DFT results

| Compound | System | Theory | Remark | Result |
|---|---|---|---|---|
| aqueous cleavage of the Ge-N bond of Ge(OH)3-NHGeH3 (a cluster model of germanium oxynitride) by F⁻ | plus 3 explicit H2O, etchant conc. 1 M, proceeding associatively | PBE0-D3(BJ)/SMD//B3LYP-D4 | this method missed its lab check | Gibbs energy of the reactant complex relative to the separated reactants (25 °C) 16.3 kJ/mol; Gibbs energy of the first transition state relative to the separated reactants (Ge-F forms, 25 °C) 34.7 kJ/mol; Gibbs energy of the first intermediate relative to the separated reactants (adduct, 25 °C) 22.1 kJ/mol; Gibbs energy of the second transition state relative to the separated reactants (H transfer, 25 °C) 44.8 kJ/mol; Gibbs energy of the second intermediate relative to the separated reactants (adduct, 25 °C) 42.9 kJ/mol; Gibbs energy of the third intermediate relative to the separated reactants (adduct, 25 °C) 34.0 kJ/mol |
| H3PO4-induced splitting of Si(GeH3)(OH)2-GeH3 (SiGe model cluster) at its Si–Ge bond under aqueous conditions | plus 3 explicit H2O, etchant conc. 1 M, proceeding associatively | LC-ωPBE-D3(BJ)/SMD//B3LYP-D4 | this method missed its lab check | Gibbs energy of the reactant complex relative to the separated reactants (25 °C) 16.0 kJ/mol; Gibbs energy of the first transition state relative to the separated reactants (Si-O forms, 25 °C) 71.8 kJ/mol; Gibbs energy of the first intermediate relative to the separated reactants (adduct, 25 °C) 66.1 kJ/mol; Gibbs energy of the second transition state relative to the separated reactants (Si-Ge breaks, 25 °C) 94.4 kJ/mol; Gibbs energy of the second intermediate relative to the separated reactants (with the bond broken and a new group on the center, 25 °C) 74.8 kJ/mol; Gibbs energy of the product complex relative to the separated reactants (25 °C) -76.6 kJ/mol |
| the aqueous cleavage of the Si-O bond of Si(C3H7)(OH)2-OSiH3 (a cluster model of a low-k film or a silane's monolayer) by HF2⁻ | 3 further explicit waters, etchant at 1 mol/L, associative path | PBE0-D3(BJ)/SMD//B3LYP-D4 | this method missed its lab check | Gibbs energy of the reactant complex relative to the separated reactants (25 °C) 12.5 kJ/mol; Gibbs energy of the first transition state relative to the separated reactants (Si-F forms, 25 °C) 67.8 kJ/mol; Gibbs energy of the intermediate relative to the separated reactants (adduct, 25 °C) 53.7 kJ/mol; Gibbs energy of the second transition state relative to the separated reactants (Si-O breaks and H transfer, 25 °C) 63.8 kJ/mol; Gibbs energy of the product complex relative to the separated reactants (25 °C) 17.7 kJ/mol |
| aqueous Si–O scission in a Si(OSiH3)2(OH)-OSiH3 cluster used to model SiO2 (H2O as the attacking species, H2PO4⁻ as the assisting anion) | plus 3 explicit H2O, etchant conc. 1 M, proceeding associatively | LC-ωPBE-D3(BJ)/SMD//B3LYP-D4 | this method missed its lab check | Gibbs energy of the reactant complex relative to the separated reactants (25 °C) 13.4 kJ/mol; Gibbs energy of the first transition state relative to the separated reactants (Si-O forms, 25 °C) 61.8 kJ/mol; Gibbs energy of the first intermediate relative to the separated reactants (adduct, 25 °C) 55.8 kJ/mol; Gibbs energy of the second transition state relative to the separated reactants (H transfer, 25 °C) 54.0 kJ/mol; Gibbs energy of the second intermediate relative to the separated reactants (adduct, 25 °C) 48.8 kJ/mol; Gibbs energy of the third intermediate relative to the separated reactants (adduct, 25 °C) 56.6 kJ/mol |